First-principles data

* BaPd$_2$F$_6$ (I4/mmm, No. 139): r²SCAN gap slope with pressure -9.4 meV/GPa, calculated gap slope with log volume 0.71 eV, calculated least direct gap slope with log volume 0.70 eV, log moment slope with log volume 0.41, hydrostatic bulk modulus 75.7 GPa
* Sm$_2$Mo$_2$O$_7$ (I4$_1$/a, No. 88): r2SCAN+U (remark: 4f levels left out; 4f moments left out) gap slope with pressure -11.6 meV/GPa, calculated gap slope with log volume 2.26 eV, calculated least direct gap slope with log volume 1.37 eV, log moment slope with log volume 0.16, hydrostatic bulk modulus 195 GPa
* Ba5P4 (Pnma): r2SCAN+rVV10 gap slope with pressure 7.1 meV/GPa, calculated gap slope with log volume -0.26 eV, hydrostatic bulk modulus 36.9 GPa
* Ba(O$_2$)F (Cm, No. 8): r²SCAN gap slope with pressure -128 meV/GPa, calculated gap slope with log volume 3.31 eV, calculated least direct gap slope with log volume 4.11 eV, log moment slope with log volume 0.08, hydrostatic bulk modulus 25.8 GPa
* C$_6$H$_6$BBrO$_2$ (P$\bar{1}$, No. 2): r2SCAN+rVV10 gap slope with pressure -196 meV/GPa, calculated gap slope with log volume 2.16 eV, calculated least direct gap slope with log volume 2.29 eV, hydrostatic bulk modulus 11.0 GPa
* Ba2MgIrO6 (Fm-3m): r²SCAN gap slope with pressure -10.9 meV/GPa, calculated gap slope with log volume 1.45 eV, calculated least direct gap slope with log volume 1.34 eV, log moment slope with log volume 0.20, hydrostatic bulk modulus 134 GPa
* BaHgSnS4 (Ama2): r2SCAN+rVV10 gap slope with pressure 22.8 meV/GPa, calculated gap slope with log volume -0.82 eV, calculated least direct gap slope with log volume -0.99 eV, hydrostatic bulk modulus 35.8 GPa
* AlVO$_3$ (P$\bar{1}$, No. 2): r2SCAN+U gap slope with pressure -5.5 meV/GPa, calculated gap slope with log volume 1.33 eV, calculated least direct gap slope with log volume 1.34 eV, log moment slope with log volume 0.27, hydrostatic bulk modulus 240 GPa
* Mn$_3$Si$_2$Te$_6$ (P$\bar{3}$1c, No. 163): r2SCAN+rVV10 gap slope with pressure -77.7 meV/GPa, calculated gap slope with log volume 2.97 eV, calculated least direct gap slope with log volume 3.04 eV, log moment slope with log volume 0.18, hydrostatic bulk modulus 38.2 GPa
* BiSb$_7$Te$_{12}$ (C2/m, No. 12): r2SCAN+rVV10 gap slope with pressure -135 meV/GPa, calculated gap slope with log volume 3.90 eV, hydrostatic bulk modulus 29.0 GPa
* Na$_2$Cu(NO$_3$)$_4$ (P2$_1$/c, No. 14): r²SCAN gap slope with pressure 18.5 meV/GPa, calculated gap slope with log volume -0.44 eV, calculated least direct gap slope with log volume -0.05 eV, log moment slope with log volume 0.02, hydrostatic bulk modulus 23.8 GPa
* CuAsSe (Pbcn): r²SCAN gap slope with pressure 39.9 meV/GPa, calculated gap slope with log volume -2.71 eV, calculated least direct gap slope with log volume -2.71 eV, hydrostatic bulk modulus 67.9 GPa